Computed values

Sr4NiPtCu2P4 [Imm2], +2% biaxial strain in the (001) plane; r2SCAN+SOC; energy relative to the unstrained cell: 7.560 meV/atom; mean in-plane stress, positive in tension: 2.912 GPa
ordered Sc0.5In0.5N [R-3m], +1.5% biaxial strain in the (0001) plane, other dimensions held; PET-OMAD-S (machine-learned potential); energy relative to the unstrained cell: 7.473 meV/atom; mean in-plane stress, positive in tension: 6.532 GPa
TaP [I41md], -1.2% uniaxial strain along [001]; HISS+SOC; energy relative to the unstrained cell: 1.659 meV/atom; uniaxial stress, positive in tension: -2.941 GPa
Zn2Hg4Se5Te [P3m1], +3% biaxial strain in the (10-10) plane; PBEsol; energy relative to the unstrained cell: 11.33 meV/atom; mean in-plane stress, positive in tension: 2.238 GPa